DFT results

Crystal  Case  Theory  Remark  Result
gaseous FeCl(CO)4  name: tetracarbonylchloroiron  PBE0-D3(BJ)//ωB97X-D3(BJ)  not checked against measurements; a ground state's spin is unsure  adiabatic ionization potential 8.24 eV
gaseous Nb(O)H2  name: dihydridooxoniobium  CCSD(T)//ωB97X-D3(BJ)  not checked against measurements; a ground state's spin is unsure  adiabatic IE with rearrangement upon ionization 7.90 eV
gaseous Ir(NMe2)2  name: bis(dimethylamido)iridium  PBE0-D3(BJ)//ωB97X-D3(BJ)  not checked against measurements; a ground state's spin is unsure  adiabatic ionization potential 6.97 eV
gaseous OsO  name: osmium monoxide  ωB97M-V//ωB97X-D3(BJ)  not checked against measurements; a ground state's spin is unsure; spin-contaminated; lacks the spin-orbit correction  adiabatic ionization potential 8.88 eV; vertical electron affinity EA_v 1.51 eV; EA_adiab 2.05 eV
gaseous [CuBr]2  name: copper monobromide dimer  ωB97M-V//ωB97X-D3(BJ)  not checked against measurements  adiabatic ionization potential 8.91 eV; vertical electron affinity EA_v 0.50 eV; AEA with rearrangement upon electron attachment 1.44 eV; vertical detachment energy of the rearranged anion 2.27 eV
gaseous Al  name: aluminium atom  ωB97M-V//ωB97X-D3(BJ)  not checked against measurements  adiabatic ionization potential 5.66 eV
gaseous TiClBr  name: bromochlorotitanium  r2SCAN-D4//ωB97X-D3(BJ)  not checked against measurements  adiabatic ionization potential 7.86 eV; vertical electron affinity EA_v 1.19 eV
gaseous PtF  name: platinum monofluoride  B2GP-PLYP-D3(BJ)//ωB97X-D3(BJ)  not checked against measurements; includes a large, rough spin-orbit shift; a ground state's spin is unsure  adiabatic ionization potential 9.95 eV